We ran DFT-r2SCAN on a Zn atom (bonded to 4 O; 3.08 Å from the defect) at an O vacancy (charge +2; the missing O was bonded to 2 Ga and 1 Zn; nearest metals Ga at 1.9 Å, Ga at 2.0 Å, Zn at 2.2 Å, Zn at 3.1 Å and Ga at 3.2 Å) in amorphous Ga-Zn oxide (Ga:Zn = 1:1) (remark: not checked against measurements; a learned potential made the glass; without the cell's charged background, about 0.2 eV higher per unit of positive charge; with the core hole its sign may differ) and found that its Zn 1s binding energy shift in the initial-state approximation, relative to the Zn mean in the pristine film is 0.08 eV and its Zn 1s BE shift (initial state only, same atom, defective minus pristine) is 0.43 eV.

We ran r²SCAN on r²SCAN+rVV10 geometries on reacted Cl2 (split into 2 × Cl (on W)) on bare W(110) slab (adsorbate coverage of 0.88 per nm²) (remark: other products may be lower) and found that its work function after adsorption is 4.64 eV.

When the gas-phase ion-pair formation e⁻ + SiMe(OH)2 → Si(OH)2⁺ + CH3⁻ + e⁻ is calculated with ωB97M-V//ωB97X-D3(BJ) (remark: not checked against measurements), the thermodynamic energy threshold E_thr at 0 K is 10.65 eV.

We ran DFT-r2SCAN on Mn substituting for Sc at the Σ5 (310)[001] symmetric tilt grain boundary in L1_2-Al3Sc (X_Sc substitutional at the GB, distance to GB plane 3.7 Å, one X atom per 1.06 nm²) (remark: not checked against measurements) and found that its segregation energy relative to a substitutional site in bulk Al3Sc (negative = favorable segregation) is -0.37 eV.